We ran r2SCAN meta-GGA on CrCs₂F₅ (P4/mmm) (on the lattice of Cs2MoF5) and found that its average nearest-neighbour interatomic distance is 2.238 angstrom and its average Cr-site bond length (6 nearest neighbors) is 1.959 angstrom.
We ran r2SCAN meta-GGA on VCaNO₂ (I4/mcm) (on the lattice of CaTaNO2) and found that its average nearest-neighbour interatomic distance is 2.104 angstrom and its average V-site bond length (6 nearest neighbors) is 1.992 angstrom.
We ran DFT (PBEsol) on ZnCu₂Mn (P4/mmm) (-1.5% biaxial strain in the (001) plane, other dimensions held) and found that its average nearest-neighbour interatomic distance is 2.528 angstrom, its shortest center-to-vertex distance in the Mn coordination polyhedron is 2.529 angstrom and its maximum distance from Mn to its first-shell neighbors is 2.610 angstrom.
When Ag₆GeSO₈ (I4₁/amd) (+3% shear strain between [100] and [001]) is calculated with r2SCAN meta-GGA, the average nearest-neighbour interatomic distance is 1.859 angstrom, the shortest center-to-vertex distance in the S coordination polyhedron is 1.480 angstrom and the maximum distance from S to its first-shell neighbors is 1.484 angstrom.
We ran r2SCAN meta-GGA on Y₂C₃ (diyttrium tricarbide) (I4̄3d) (+2.4% uniaxial strain along [001], other dimensions held) and found that its average nearest-neighbour interatomic distance is 1.801 angstrom, its shortest center-to-vertex distance in the C coordination polyhedron is 1.330 angstrom and its maximum distance from C to its first-shell neighbors is 1.340 angstrom.
When Fe2CoAl2Ga2 (Fmmm) (-4.5% biaxial strain in the (001) plane, other dimensions held) is calculated with r2SCAN meta-GGA, the average nearest-neighbour interatomic distance is 2.327 angstrom, the shortest center-to-vertex distance in the Fe coordination polyhedron is 2.327 angstrom and the maximum distance from Fe to its first-shell neighbors is 2.408 angstrom.
We ran HSE06 hybrid DFT on alpha-gallium sesquioxide (+0.75% shear strain between [0001] and [11-20]) and found that its average nearest-neighbour interatomic distance is 1.924 angstrom, its shortest center-to-vertex distance in the O coordination polyhedron is 1.923 angstrom and its maximum distance from O to its first-shell neighbors is 2.088 angstrom.
When MnSe₂ (manganese diselenide) (R3̄m) (on the lattice of MnS2) is calculated with rev-vdW-DF2, the average nearest-neighbour interatomic distance is 2.400 angstrom and the average Se-site bond length (3 nearest neighbors) is 2.402 angstrom.
We ran HSE06 hybrid DFT on Mg₄PbS₃Se₂ (Imm2) (on the lattice of PbCd4S3Se2) and found that its average nearest-neighbour interatomic distance is 2.604 angstrom and its average Mg-site bond length (4 nearest neighbors) is 2.587 angstrom.
We ran HSE06 hybrid DFT on RbCs₃OI₂ (Immm) (on the lattice of Cs3RbOBr2) and found that its average nearest-neighbour interatomic distance is 3.071 angstrom and its average I-site bond length (9 nearest neighbors) is 3.916 angstrom.
We ran HSE06 hybrid DFT on SnWO₄ (Pnna) (+1.5% shear strain between [001] and [100]) and found that its average nearest-neighbour interatomic distance is 1.889 angstrom, its shortest center-to-vertex distance in the Sn coordination polyhedron is 2.186 angstrom and its maximum distance from Sn to its first-shell neighbors is 2.389 angstrom.
We ran r2SCAN meta-GGA on Ni₃CoHf₂Si₄ (Cm) (+1.5% shear strain between [001] and [010]) and found that its average nearest-neighbour interatomic distance is 2.354 angstrom, its shortest center-to-vertex distance in the Ni coordination polyhedron is 2.225 angstrom and its maximum distance from Ni to its first-shell neighbors is 2.256 angstrom.
We ran r2SCAN meta-GGA on ReSTe (F4̄3m) (+3% biaxial strain in the (111) plane, other dimensions held) and found that its average nearest-neighbour interatomic distance is 2.509 angstrom, its shortest center-to-vertex distance in the Re coordination polyhedron is 2.333 angstrom and its maximum distance from Re to its first-shell neighbors is 2.337 angstrom.
When CdZnCs₄Sb₂H₂ (Pm) (+1% uniaxial strain along [001], other dimensions held) is calculated with HSE06 hybrid DFT, the average nearest-neighbour interatomic distance is 2.605 angstrom, the shortest center-to-vertex distance in the Cd coordination polyhedron is 1.870 angstrom and the maximum distance from Cd to its first-shell neighbors is 1.870 angstrom.
When Ti2PdNiSi4 (Pm) (-3.6% uniaxial strain along [010], other dimensions held) is calculated with r2SCAN meta-GGA, the average nearest-neighbour interatomic distance is 2.426 angstrom, the shortest center-to-vertex distance in the Si coordination polyhedron is 2.357 angstrom and the maximum distance from Si to its first-shell neighbors is 2.874 angstrom.
We ran r2SCAN+rVV10 on Mg₂Ge₃ZnO₆ (Pm) (on the lattice of Mg2Sn3ZnO6) and found that its average nearest-neighbour interatomic distance is 1.974 angstrom and its average Ge-site bond length (4 nearest neighbors) is 2.062 angstrom.